{"compound": "tetragonal Bi1 Ga2 Se4", "space_group": "P4/nnc", "method": "r²SCAN+rVV10 shifted to the HSE06 gap", "n⊥c (λ = 589 nm)": 3.23, "nc(589 nm)": 3.10}
{"compound": "hexagonal Ni3 Sc2 Si1", "space_group": "P63/mmc", "method": "r²SCAN", "(Vxx − Vyy)/Vzz at the Si site": 0.00}
{"compound": "monoclinic Ba6 P1 Pt2", "space_group": "C2/m", "method": "r²SCAN+rVV10", "formation energy per atom [eV/atom]": -0.77}
{"compound": "tetragonal Al5 Sc1 Ti2", "space_group": "I4/mmm", "method": "r²SCAN", "occupation n_3d per Sc atom": 2.2, "EF-referenced center of mass of the occupied Sc 3d partial DOS [eV]": -1.84, "occupation n_3d per Ti atom": 3.0, "EF-referenced center of mass of the occupied Ti 3d partial DOS [eV]": -1.42, "occupation n_3p per Al atom": 2.3, "EF-referenced center of mass of the occupied Al 3p partial DOS [eV]": -3.19}
{"compound": "monoclinic As2 Mn1 Te4", "space_group": "C2/m", "method": "r²SCAN+rVV10", "elastic constant C46 [GPa]": 3.1}
{"compound": "monoclinic Bi2 Ca1 O6 Tc1", "space_group": "P21/c", "method": "r²SCAN shifted to the HSE06 gap", "refractive index along the b axis at 589 nm": 2.51, "RI at 589 nm (52° from the c axis)": 2.52, "refractive index at 589 nm in a direction 18° from the a axis": 2.56}
{"compound": "rhombohedral Am1 N2 Y1", "space_group": "R-3m", "method": "r²SCAN", "R(450 nm) [%]": 33, "R(550 nm) [%]": 26, "R(633 nm) [%]": 25, "R(650 nm) [%]": 25}
{"compound": "CrFeRu2", "space_group": "P4/mmm", "system": "99Ru Mössbauer spectrum", "method": "r²SCAN", "isomer shift (IS) at the Ru site relative to Ru metal [mm/s]": 0.06, "Ru Mössbauer quadrupole coupling constant e²qQ [mm/s]": -0.14, "ruthenium electric field gradient (Vzz) [×10²¹ V/m²]": -1.78, "(Vxx − Vyy)/Vzz at the Ru site": 0.48}
{"compound": "monoclinic Ga1 S1", "space_group": "C2/m", "method": "r²SCAN+rVV10", "elastic constant C44 [GPa]": 18.4, "elastic constant C55 [GPa]": 20.5, "elastic constant C66 [GPa]": 21.8, "elastic constant C15 [GPa]": 12.5, "elastic constant C25 [GPa]": 10.7, "elastic constant C35 [GPa]": 21.0}
{"compound": "tetragonal La2 Mg1 S4", "space_group": "I-42d", "method": "r²SCAN shifted to the HSE06 gap", "absorption threshold for vertical transitions at α = 1 μm⁻¹ [eV]": 3.19, "calculated offset of the absorption onset above the band gap [eV]": 0.21, "absorption threshold for vertical transitions at α = 10 μm⁻¹ [eV]": 3.63, "absorption coefficient at 589 nm from direct transitions [per μm]": 0.00, "η_max of an ideal 0.5 μm thick solar cell (direct transitions only) [%]": 2.9}
{"compound": "trigonal Cs3 O8 P2 Pm1", "space_group": "P-3m1", "method": "r²SCAN shifted to the HSE06 gap", "n⊥c (λ = 589 nm)": 1.70, "nc(589 nm)": 1.67}
{"compound": "tetragonal Ag1 Al1 S4 Zn2", "space_group": "I-42m", "method": "r²SCAN", "shear modulus [GPa]": 28.2, "Young's modulus E [GPa]": 75.3, "Poisson's ratio σ": 0.33, "density [g/cc]": 4.01, "bulk modulus B [GPa]": 75.4, "AU": 0.83}
{"compound": "orthorhombic B5 Cu1 Ni12", "space_group": "Immm", "method": "r²SCAN", "free-carrier plasma energy without interband screening [eV]": 2.68, "lowest principal unscreened plasma frequency [eV]": 2.32, "first (lowest) plasmon energy [eV]": 17.06, "−Re(ε)/Im(ε) at a wavelength of 633 nm": 0.41, "solar energy absorption of an opaque layer [%]": 34, "luminous transmittance T_lum for a 10 nm thin film [%]": 22}
{"compound": "trigonal Cl6 Li1 Rb1 U1", "space_group": "P-31c", "method": "r²SCAN+U", "rubidium electric field gradient (Vzz) [×10²¹ V/m²]": -2.04, "(Vxx − Vyy)/Vzz at the Rb site": 0.00, "absolute value of the nuclear quadrupole coupling constant of rubidium [MHz]": 6.59, "frequency of the uppermost Rb NQR line [MHz]": 3.29, "lithium electric field gradient (Vzz) [×10²¹ V/m²]": -0.014, "(Vxx − Vyy)/Vzz at the Li site": 0.00}
{"compound": "Sr5MnFe4O10", "space_group": "Fmmm", "method": "r²SCAN+U", "formation energy per atom [eV/atom]": -2.34}
{"compound": "PdAg2Sn4", "space_group": "C2/m", "method": "r²SCAN", "remark": "metallic, and in good metals electrons carry most of the heat", "B/G": 2.97, "longitudinal elastic wave velocity (vl) [km/s]": 3.56, "S-wave velocity VS [km/s]": 1.72, "mean sound velocity vm [km/s]": 1.93, "T_Debye [K]": 204, "theoretical minimum κL [W m-1 K-1]": 0.49}